First-principles data

1. hexagonal O2 Si1 (space group P6$_{3}$22, No. 182), [11-20] axis strained uniaxially by -0.8%: HSE06 mean transverse strain -0.034 %
2. β-Si3N4 (space group P63/m), -0.8% uniaxial strain along [0001]: PBEsol mean transverse strain 0.155 %
3. rhombohedral Ru$_{3}$AlCo$_{3}$ intermetallic (space group R3m, No. 160), [0001] axis strained uniaxially by -1.2%: PBEsol (remark: not the ground state) mean transverse strain 0.283 %
4. CsRbNbCl4Br2 (space group I-4m2), -3% uniaxial strain along [001]: r²SCAN mean transverse strain 1.073 %
5. rhombohedral chromium molybdenum silicide Cr$_{3}$Mo$_{3}$Si$_{2}$ (space group R-3, No. 148), [1-100] axis strained uniaxially by +2%: r²SCAN mean transverse strain -0.544 %
6. TiW2Mo4Al (space group R3m), +2% uniaxial strain along [0001]: r²SCAN mean transverse strain -0.613 %
7. monoclinic nickel copper selenide Ni$_{2}$CuSe$_{6}$ (space group C2/m, No. 12), [010] axis strained uniaxially by +1%: PBEsol (remark: doubtful: the k-mesh, or the interpolation on it, may be too coarse) mean transverse strain -0.456 %
8. ZrIr2SiGe (space group I4mm), -3% uniaxial strain along [001]: r²SCAN mean transverse strain 0.915 %
9. rhombohedral Cd1 Ga4 S1 Sb4 (space group R3m, No. 160), [11-20] axis strained uniaxially by +1.6%: HSE06 mean transverse strain -0.368 %
10. LiNbO3-type ZnTiO$_{3}$ (space group R3c, No. 161), [0001] axis strained uniaxially by +1.2%: HSE06 mean transverse strain -0.272 %
11. trigonal As3 In4 N1 (space group P3m1, No. 156), [0001] axis strained uniaxially by +1%: r²SCAN mean transverse strain -0.268 %
12. scheelite-type PbWO$_{4}$, [001] axis strained uniaxially by +0.5%: HSE06 mean transverse strain -0.139 %
13. tetragonal FeCo$_{8}$ intermetallic (space group I4/mmm, No. 139), [110] axis strained uniaxially by -1%: PBEsol mean transverse strain 0.382 %
14. rutile VO$_{2}$, [110] axis strained uniaxially by -1.5%: r²SCAN mean transverse strain 0.230 %
15. tetragonal N1 O1 Zr4 (space group I4$_{1}$md, No. 109), [001] axis strained uniaxially by -2%: r²SCAN mean transverse strain 0.441 %
16. trigonal Cd1 Hg1 Se1 Te1 (space group P3m1, No. 156), [1-100] axis strained uniaxially by +1.2%: r²SCAN mean transverse strain -0.442 %
17. γ-InSe (space group R3m, No. 160), [1-100] axis strained uniaxially by +1%: HSE06+D3 mean transverse strain -0.333 %